With DFT-r2SCAN, we obtain for TiHfCN in R-3m a density of electronic states g(E) within roughly 0.2 eV on either side of the Fermi level of 0.312 states/eV per atom.

With GFN1-xTB (tight binding), we obtain for rocksalt titanium monosulphide a density of electronic states g(E) within roughly 0.2 eV on either side of the Fermi level of 6.455 states/eV per atom and a mean magnitude of the group velocity on the Fermi surface of 0.488 10⁵ m/s.

With WC, we obtain for the chromium hafnium titanium nitride Cr$_{2}$HfTiN$_{4}$ in P2/m (sheared by +3.6% between the [100] and [010] axes) a density of electronic states g(E) within roughly 0.2 eV on either side of the Fermi level of 0.256 states/eV per atom, a spin polarisation near the Fermi level of -67.52 % and a max. atomic spin moment m$_{s}$ of 2.177 μB.

With DFT-PBE, we obtain for β-niobium subnitride in P$\bar{3}$1m (remark: doubtful: the k-mesh, or the interpolation on it, may be too coarse) a density of electronic states g(E) within roughly 0.2 eV on either side of the Fermi level of 0.385 states/eV per atom.

With DFT-PBEsol, we obtain for the cobalt nickel germanide CoNiGe$_{2}$ in P2$_{1}$ a density of electronic states g(E) within roughly 0.2 eV on either side of the Fermi level of 0.508 states/eV per atom.

With DFT-r2SCAN, we obtain for Fe$_{2}$Ru$_{3}$Ni$_{3}$ intermetallic in Pmmm (under uniaxial strain of -1.2% in the [010] direction) a density of electronic states g(E) within roughly 0.2 eV on either side of the Fermi level of 0.779 states/eV per atom, a spin polarisation near the Fermi level of -2.91 % and a max. atomic spin moment m$_{s}$ of 2.886 μB.

Calculations on ordered PtGe$_{0.25}$Si$_{0.75}$ in Pm (-3.6% isotropic strain within the (100) plane) with DFT-PBEsol yield a density of electronic states g(E) within roughly 0.2 eV on either side of the Fermi level of 0.274 states/eV per atom, an energy difference ΔE with respect to the unstrained lattice of 34.79 meV/atom and an average in-plane stress (σ$_{xx}$ + σ$_{yy}$)/2 (tensile > 0) of -9.771 GPa.

With SCAN, we obtain for Hf$_{3}$VCN$_{3}$ in Amm2 a density of electronic states g(E) within roughly 0.2 eV on either side of the Fermi level of 0.244 states/eV per atom, a spin polarisation near the Fermi level of 2.29 % and a max. atomic spin moment m$_{s}$ of 1.670 μB.

With DFT-PBEsol, we obtain for CoNiSi in F-43m a density of electronic states g(E) within roughly 0.2 eV on either side of the Fermi level of 1.584 states/eV per atom, a mean magnitude of the group velocity on the Fermi surface of 1.925 10⁵ m/s, a spin polarisation near the Fermi level of -65.79 % and a max. atomic spin moment m$_{s}$ of 1.194 μB.

Calculations on NiAs-type titanium monoarsenide (+1.6% isotropic strain within the (0001) plane) with optB86b-vdW yield a density of electronic states g(E) within roughly 0.2 eV on either side of the Fermi level of 0.814 states/eV per atom, a mean magnitude of the group velocity on the Fermi surface of 2.857 10⁵ m/s, an energy difference ΔE with respect to the unstrained lattice of 4.086 meV/atom and an average in-plane stress (σ$_{xx}$ + σ$_{yy}$)/2 (tensile > 0) of 2.289 GPa.

Calculations on 3R-tantalum disulphide (initial structure: R3m, variant 1) with DFT (LDA) yield a density of electronic states g(E) within roughly 0.2 eV on either side of the Fermi level of 0.744 states/eV per atom and a mean magnitude of the group velocity on the Fermi surface of 2.774 10⁵ m/s.

Calculations on the palladium molybdenum telluride PdMoTe$_{4}$ in P$\bar{3}$m1 (under 2 GPa) with DFT (LDA) yield a density of electronic states g(E) within roughly 0.2 eV on either side of the Fermi level of 0.608 states/eV per atom.

With DFT-r2SCAN, we obtain for GdFePt intermetallic in Imma a density of electronic states g(E) within roughly 0.2 eV on either side of the Fermi level of 0.690 states/eV per atom, a spin polarisation near the Fermi level of -26.19 % and a max. atomic spin moment m$_{s}$ of 6.683 μB.

Calculations on LuS (lutetium monosulfide) in P6$_{3}$mc with r²SCAN+D3(BJ) yield a density of electronic states g(E) within roughly 0.2 eV on either side of the Fermi level of 1.470 states/eV per atom, a mean magnitude of the group velocity on the Fermi surface of 1.899 10⁵ m/s and a total energy with respect to the NaCl-type structure of 571.8 meV/atom.

Calculations on hexagonal NbWTe4 in P-6m2, hexagonal (ε_biax = +2% in the (0001) plane, all other strains zero) with rev-vdW-DF2 yield a density of electronic states g(E) within roughly 0.2 eV on either side of the Fermi level of 0.556 states/eV per atom, an energy difference ΔE with respect to the unstrained lattice of 8.609 meV/atom and an average in-plane stress (σ$_{xx}$ + σ$_{yy}$)/2 (tensile > 0) of 2.703 GPa.

With DFT-PBEsol, we obtain for the mercury antimonide Hg$_{3}$Sb in Fm$\bar{3}$m a density of electronic states g(E) within roughly 0.2 eV on either side of the Fermi level of 0.479 states/eV per atom and a mean magnitude of the group velocity on the Fermi surface of 7.926 10⁵ m/s.

With DFT-PBEsol, we obtain for CoNi$_{3}$Ge$_{2}$Si$_{2}$ in Pm a density of electronic states g(E) within roughly 0.2 eV on either side of the Fermi level of 0.301 states/eV per atom.

With DFT-PBEsol, we obtain for cubic Laves phase HfV$_{2}$ a density of electronic states g(E) within roughly 0.2 eV on either side of the Fermi level of 2.194 states/eV per atom.

Calculations on the lithium niobium osmium oxide Li$_{2}$NbOsO$_{6}$ in R3 with DFT-r2SCAN yield a density of electronic states g(E) within roughly 0.2 eV on either side of the Fermi level of 0.587 states/eV per atom.

With DFT-r2SCAN, we obtain for Hf$_{5}$CN$_{4}$ in R$\bar{3}$m a density of electronic states g(E) within roughly 0.2 eV on either side of the Fermi level of 0.265 states/eV per atom.

Calculations on ordered Ge$_{0.9}$Sn$_{0.1}$ in R3m with GFN1-xTB (tight binding) yield a density of electronic states g(E) within roughly 0.2 eV on either side of the Fermi level of 0.054 states/eV per atom, an arithmetic mean of the Voigt and Reuss shear moduli of 29.56 GPa, a Young's modulus (Voigt–Reuss–Hill average) of 77.37 GPa, an elastic stiffness c11 of 106.8 GPa, an elastic stiffness c12 of 48.84 GPa and an elastic stiffness c13 of 43.69 GPa.

Calculations on MnCoPdNi intermetallic in Pmm2 (biaxially strained by +2% in the (010) plane, cell otherwise fixed) with DFT-PBE yield a density of electronic states g(E) within roughly 0.2 eV on either side of the Fermi level of 0.779 states/eV per atom, a mean magnitude of the group velocity on the Fermi surface of 2.841 10⁵ m/s, a spin polarisation near the Fermi level of -62.46 %, a max. atomic spin moment m$_{s}$ of 3.719 μB and an average in-plane stress (σ$_{xx}$ + σ$_{yy}$)/2 (tensile > 0) of 5.681 GPa.

With WC, we obtain for In$_{2}$Al$_{2}$NAs$_{3}$ in Pm (under uniaxial strain of +2.4% in the [100] direction) a density of electronic states g(E) within roughly 0.2 eV on either side of the Fermi level of 0.088 states/eV per atom, an energy difference ΔE with respect to the unstrained lattice of 2.257 meV/atom and an applied uniaxial stress (σ > 0 for tension) of 1.434 GPa.

With DFT-PBEsol, we obtain for β-cobalt monoaluminide a density of electronic states g(E) within roughly 0.2 eV on either side of the Fermi level of 0.409 states/eV per atom and a mean magnitude of the group velocity on the Fermi surface of 2.930 10⁵ m/s.